{"formula": "MnVP2", "sg": "P-3m1", "case": "on the lattice of MnVAs2", "xc": "AM05", "density of states within about 0.2 eV of the Fermi level [states/eV per atom]": 0.816, "mean Fermi velocity [10⁵ m/s]": 2.711, "spin polarisation near the Fermi level [%]": -14.27, "largest spin moment on one atom [μB]": 2.643}
{"formula": "MoW2O9", "sg": "P-3m1", "case": "+2% (0001) biaxial strain", "xc": "DFT (PBE)", "strain normal to the (0001) plane [%]": -2.276}
{"formula": "ordered Hf0.5Zr0.5C", "sg": "Fd-3m", "xc": "LAK", "density of states within about 0.4 eV of the Fermi level [states/eV per atom]": 0.125}
{"formula": "YP", "sg": "Fm-3m", "xc": "SevenNet-l3i5 (machine-learned potential)", "shear modulus (Hill average) [GPa]": 48.77, "Young's modulus (Hill average) [GPa]": 124.8, "elastic constant C11 [GPa]": 180.8, "elastic constant C12 [GPa]": 50.72, "elastic constant C44 [GPa]": 40.16}
{"formula": "ordered Sn0.25Si0.5Ge0.25O2", "sg": "C2", "case": "ε_[010] = +3.6%, uniaxial", "xc": "DFT (PBEsol)", "lattice constant a [Å]": 7.091, "lattice constant b [Å]": 7.377, "lattice constant c [Å]": 7.225, "density [g/cm³]": 3.300, "mean distance to the nearest neighbour [Å]": 1.666, "shortest distance from O to its first shell of neighbours [Å]": 1.629}
{"formula": "ordered Mg0.5Zn0.5O", "sg": "P3m1", "xc": "DFT (PBE)", "energy relative to the Cm structure [meV/atom]": -0.42}
{"formula": "Ta3Nb", "sg": "Fm-3m", "xc": "DFT (PBE)", "lowest optical phonon at the zone centre (negative if imaginary) [cm⁻¹]": 120.3}
{"formula": "B2AsSb", "sg": "R3m", "xc": "BLYP", "remark": "doubtful: it includes the strain energy of another functional's geometry", "formation energy [eV per atom]": 0.26}
{"formula": "Al2CuNi", "sg": "P-6m2", "case": "at the lattice parameters of AgCuAl2", "xc": "DFT (PBE)", "resistivity times mean free path, ρλ (along c) [10⁻¹⁶ Ω m²]": 10.64}
{"formula": "NaBrF", "sg": "I4/mmm", "xc": "DFT (PBEsol)", "hole mass (harmonic mean over directions) [m_e]": 1.144}
{"formula": "NiCuIn", "sg": "P63/mmc", "xc": "DFT (PBEsol)", "volume [Å³ per atom]": 14.1}
{"formula": "SnPtS4", "sg": "P2/m", "xc": "DFT-LDA", "hole mass (harmonic mean over directions) [m_e]": 0.460}
{"formula": "ordered Si2.5Ge0.5N4", "sg": "Pm", "case": "+3% (001) biaxial strain", "xc": "DFT (PBE)", "mean electron effective mass [electron masses]": 0.44}
{"formula": "NiFe", "sg": "C2/m", "case": "-0.75% biaxial strain in the (001) plane", "experiment": "unstrained Fe0.5Ni0.5 (alloy, Fm-3m): ordered moment = 2.54 μB (single crystal, for Fe, 300 K, disordered, neutron scattering)", "xc": "DFT (PBEsol)", "density of states within about 0.2 eV of the Fermi level [states/eV per atom]": 0.884, "mean Fermi velocity [10⁵ m/s]": 2.968, "spin polarisation near the Fermi level [%]": -52.87, "largest spin moment on one atom [μB]": 2.510, "energy relative to the unstrained cell [meV/atom]": 1.361, "mean in-plane stress, positive in tension [GPa]": -2.580}
{"formula": "ZnPtY2", "sg": "P4/mmm", "case": "-0.5% (001) biaxial strain", "xc": "SevenNet-l3i5 (machine-learned potential)", "remark": "without LO-TO splitting", "highest zone-center phonon frequency [cm⁻¹]": 175}
{"formula": "Nb2MoN3", "sg": "P-6m2", "case": "+3% uniaxial strain along [1-100]", "xc": "DFT (PBE)", "density of states within about 0.4 eV of the Fermi level [states/eV per atom]": 0.387}
{"formula": "ordered Na0.5Li0.5Mn2S4", "sg": "F-43m", "xc": "DFT (PBE)", "remark": "doubtful: it includes the strain energy of another functional's geometry", "formation energy [eV per atom]": -0.67}
{"formula": "Y2Sc3GaN6", "sg": "P3m1", "xc": "SevenNet-l3i5 (machine-learned potential)", "elastic constant C44 [GPa]": 98.35, "Poisson's ratio (Hill average)": 0.269, "longitudinal speed of sound in a polycrystal [km/s]": 7.735, "transverse speed of sound in a polycrystal [km/s]": 4.349, "elastic Debye temperature [K]": 623.7}
{"formula": "C15 Pd2Ca", "xc": "WC+U", "calculated band gap [eV]": 0.00}
{"formula": "Cu4Ni", "sg": "C2/m", "case": "+3% equibiaxial strain in (001), other strain components zero", "xc": "DFT (PBE)", "remark": "doubtful", "energy relative to the unstrained cell [meV/atom]": 19.28}
{"formula": "Zn4Fe2K2O7", "sg": "P4_2/mnm", "xc": "r2SCAN meta-GGA", "largest spin moment on one atom [μB]": 3.520}
{"formula": "VNbS4", "sg": "Cmmm", "xc": "DFT (PBEsol)", "density of states within about 0.2 eV of the Fermi level [states/eV per atom]": 0.647}
{"formula": "CuCoErB2", "sg": "I-4m2", "xc": "MACE-MPA-0 (machine-learned potential)", "lowest optical phonon at the zone centre (negative if imaginary) [cm⁻¹]": 117.5}
{"formula": "NiCoHfSi2", "sg": "P4_2/mmc", "xc": "MACE-MPA-0 (machine-learned potential)", "formation energy [eV per atom]": -0.76}